First-principles data

orthorhombic Mg$_{3}$GaSn$_{2}$ [Cmmm, no. 65] by r2SCAN meta-GGA -> volume 21.9 Å³/atom
orthorhombic BaCaRh$_{2}$In$_{4}$ [Amm2, no. 38] by r2SCAN meta-GGA -> minimum Rh–In interatomic distance 2.75 Å, minimum Ba–Rh interatomic distance 2.93 Å, minimum Ca–Rh interatomic distance 2.95 Å
tetragonal HgZnGeS$_{4}$ [I$\bar{4}$, no. 82] by r2SCAN meta-GGA -> electron effective mass m$_{n}$* (density of states) 0.24 m0, effective density of states for electrons at T = 300 K 2.9e+18 cm⁻³, energy offset of the second conduction band from the first 1.40 eV, hole effective mass m$_{h}$* 0.99 m0, hole DOS mass m$_{dh}$ 2.8 m0, N$_{V}$ (300 K) 1.2e+20 cm⁻³
Y2PdZn7 [P-4m2] by r2SCAN meta-GGA -> real part of the dielectric constant at a wavelength of 633 nm -12, imaginary permittivity ε″ at 633 nm 8.3
hexagonal Ti$_{6}$Sn$_{2}$S [P$\bar{6}$2m, no. 189] by r2SCAN meta-GGA (remark: metallic, and in good metals electrons carry most of the heat) -> K/μ 2.18, longitudinal speed of sound 5.89 km/s, transverse sound velocity 3.14 km/s, average sound velocity 3.51 km/s, θ$_{D}$ 405 K, theoretical minimum κ$_{L}$ 1.0 W/m·K
Sc4ZnC2Bi [P-6m2] by r2SCAN meta-GGA (remark: metallic, and in good metals electrons carry most of the heat) -> K/μ 1.81, longitudinal speed of sound 5.31 km/s, transverse sound velocity 2.99 km/s, average sound velocity 3.33 km/s, θ$_{D}$ 379 K, theoretical minimum κ$_{L}$ 0.92 W/m·K
tetragonal BaRhZnIn$_{2}$ [P4/mmm, no. 123] by r2SCAN meta-GGA -> μ$_{0M}$ 0.029 T, degree of spin polarisation at the Fermi energy -10 %
monoclinic Mg$_{3}$Ti$_{2}$TaN$_{6}$ [C2/m, no. 12] by r2SCAN meta-GGA -> CIELAB lightness L* 59, a* value -2, CIELAB b* -13, C*$_{ab}$ 13